Computed values

## bare Cu(111) surface, surface Cu atom (bonded to 9 Cu, and to I of the adsorbate; level with the adsorbate-free surface's top heavy atom; one of 9 alike) beside reacted SiI4 (split into ISi (on Cu) and 3 × I (on Cu)), coverage 1.14 per nm²
PBEsol ΔSCF on r²SCAN+rVV10 geometries results
remark: its lab check passed, but had no case like this; other products may be lower
copper 2p3/2 electron binding energy below the Fermi level after calibration against a single experimental peak: 932.69 eV
Cu 2p3/2 CLS relative to the substrate component: -0.12 eV